Simulation summary

At the r²SCAN+U level, α-Ga2O3(0001) [#167] shows an E_vac − E_VBM of 7.01 eV.

At the r2SCAN meta-GGA level, ZnIn2GeN4 [#121] shows an elongation ratio of the Wulff shape of 1, a degree of flatness of the equilibrium particle shape of 1, a Wulff area fraction of the main facet family of 63 %, a weighted surface energy of the Wulff shape of 1.68 J/m2, a ΔE_f (5 nm particle) of 0.013 eV per atom and a sphericity (Wulff construction) of 0.91.

At the the study of a defect (r²SCAN+rVV10, along one configuration coordinate) level, Mo on C's site in rhombohedral C60 polymer (C) [R-3m] shows a defect luminescence FWHM at 300 K of 0.13 eV.

At the r²SCAN+rVV10 level, Hg2Ru2O7 [#227] shows a total magnetic moment per atom of 0.00 μB per atom.

According to r2SCAN meta-GGA, cubic MgO2 has a self-trapped hole level depth of 2.62 eV and a self-trapping energy E_ST of a hole of 1.033 eV.

At the r2SCAN meta-GGA level, Ni5Cu3 [R-3m] (remark: the magnetic order is undecided) shows a largest local moment of 0.83 μ_B, a saturation magnetic polarisation J_s of 0.46 T, a magnitude of the spin polarization at the Fermi level of 65 % and an energy of the lowest non-ferromagnetic order relative to the ferromagnetic state of 1 meV per magnetic atom.

At the DFT (PBEsol) level, VMoC(01-13) [#156] shows a surface energy γ of 3.09 J/m2.

At the r2SCAN meta-GGA level, O in an interstitial position (O(i)) in ordered Hf0.5Ti1.5N [#38] shows a binding energy for single-O insertion of 4.67 eV, a relaxation volume of one O interstitial of 1.1 Å3 and a M_tot(host cell + one O atom) − M_tot(host cell) of 0.00 μ_B.

At the RPBE level, Sc2Ni12P7(12-31) [#174] (remark: on the NiP2 side of (12−31), next to Ni and Sc) shows a final-state energy E_FS for H2 dissociation (adjacent fragments, RPBE) of 0.02 eV.

According to r²SCAN+U, NaMgVO4 [#62] has an elastic shear modulus of 43 GPa and a Young's modulus (Y) of 112 GPa.

According to RPA, on RPBE's structures, the (110) surface of PmAg2Cd [Fm-3m] has a CO adsorption energy (RPA) of -0.88 eV.

According to B3LYP, Cu8BeAl7O16 [#166] has a formation energy from the elements of -2.26 eV per atom.

At the RPBE level, the (021) surface of ZrGe2 [Cmcm] (remark: on (021), next to Ge and Zr) shows an activation barrier E_a for dissociating gaseous H2 on the surface, calculated with the RPBE functional of 0.54 eV, a H2 dissociation TS energy (RPBE) of 0.54 eV and a final-state energy E_FS for H2 dissociation (adjacent fragments, RPBE) of 0.11 eV.

According to the study of a defect (r²SCAN+rVV10, against HSE06's band edges), Sb substituting for Se (Sb(Se)) in ordered Mg0.5Hg0.5Se0.5S0.5 [#160] has a defect formation energy at mid-gap under the most favorable growth conditions of 1.47 eV.

At the r2SCAN meta-GGA level, the (01-17) surface of Ta3C2 [P-3m1] shows a surface energy γ of 2.32 J/m2.

According to r²SCAN+rVV10, against HSE06's band edges, H in an interstitial position (H(i)) in matlockite-type PrOCl (remark: 4f levels left out) has a distance of the deepest charge transition level from the closer band edge of 1.89 eV, a donor transition level below the conduction band minimum of 1.89 eV, an acceptor ionization energy of 4.04 eV and a H⁺ interstitial formation energy at the valence band edge of -1.60 eV.